Simulation summary

Calculations on a (100)-oriented surface of Sn5Se5S [No. 12] (12.2 Å film) with WC yield a density of states N(E) averaged over approximately E_F ± 0.2 eV of 0.598 states/eV per atom.
With DFT-r2SCAN, we obtain for V2Rh3 [No. 71] a density of states N(E) averaged over approximately E_F ± 0.2 eV of 0.960 states/eV per atom.
With HISS, we obtain for TiNbMnRu [No. 216] a density of states N(E) averaged over approximately E_F ± 0.2 eV of 0.205 states/eV per atom and an average Fermi velocity of 4.978 10⁵ m/s.
With DFT-PBEsol, we obtain for a (0001)-oriented surface of Fe4CoAl2 [No. 166] (17.3 Å film) a density of states N(E) averaged over approximately E_F ± 0.2 eV of 0.792 states/eV per atom, a DOS spin polarization near E_F of 10.39 % and a highest spin moment of any atom of 2.588 Bohr magnetons.
With DFT-HSE06, we obtain for a (100)-oriented film of YCu2Si2 (about 8 Å thick) a density of states N(E) averaged over approximately E_F ± 0.2 eV of 0.301 states/eV per atom.
Calculations on a (11-20)-oriented surface of VTlF2 [No. 166] (8.2 Å film) with r²SCAN+D3(BJ)-ATM (remark: doubtful: the k-mesh, or the interpolation on it, may be too coarse) yield a density of states N(E) averaged over approximately E_F ± 0.2 eV of 0.176 states/eV per atom.
With DFT-PBEsol, we obtain for a (010)-oriented surface of Ru3Ga2Al [No. 65] (6.3 Å film) a density of states N(E) averaged over approximately E_F ± 0.2 eV of 1.039 states/eV per atom.
Calculations on a (11-20)-oriented surface of BaAuZnIn [No. 160] (9.1 Å film) with DFT-r2SCAN yield a density of states N(E) averaged over approximately E_F ± 0.2 eV of 0.506 states/eV per atom.
Calculations on a (100)-oriented surface of MnAu2Ag [No. 119] (6.0 Å film) with DFT-PBEsol yield a density of states N(E) averaged over approximately E_F ± 0.2 eV of 0.490 states/eV per atom and a highest spin moment of any atom of 4.238 Bohr magnetons.
With HISS+SOC, we obtain for a (10-10)-oriented surface of ThNiAl [No. 189] (18.0 Å film) a density of states N(E) averaged over approximately E_F ± 0.2 eV of 0.398 states/eV per atom.
Calculations on the (11-20) surface of Ti2Ir3Sn2 [R3m] (6.6 Å film) with optB88-vdW yield a density of states N(E) averaged over approximately E_F ± 0.2 eV of 0.572 states/eV per atom.
With HISS+SOC, we obtain for Sc3PTe [P21/m] a density of states N(E) averaged over approximately E_F ± 0.2 eV of 0.540 states/eV per atom.
Calculations on a (100)-oriented surface of Sc2SbBi [No. 57] (8.3 Å film) with optB88-vdW yield a density of states N(E) averaged over approximately E_F ± 0.2 eV of 0.233 states/eV per atom.
Calculations on a (001) film of PdNi (about 9 Å thick ({311} on the underlying cubic axes), with Pt for the outermost Pd) with DFT (LDA) yield a density of states N(E) averaged over approximately E_F ± 0.2 eV of 1.647 states/eV per atom, a DOS spin polarization near E_F of -52.72 % and a highest spin moment of any atom of 0.761 Bohr magnetons.
Calculations on RhCu2 [No. 164] with DFT-r2SCAN yield a density of states N(E) averaged over approximately E_F ± 0.2 eV of 0.782 states/eV per atom and an average Fermi velocity of 4.037 10⁵ m/s.
Calculations on a (110)-oriented surface of PdAl [No. 198] (3.4 Å film) with DFT-HSE06 (remark: doubtful) yield a density of states N(E) averaged over approximately E_F ± 0.2 eV of 0.477 states/eV per atom.